First-principles data

r²SCAN+rVV10 predicts that Ag<sub>2</sub>MgSnSe<sub>4</sub> (space group I-4) has an average volume per atom of 27.0 Å3/atom.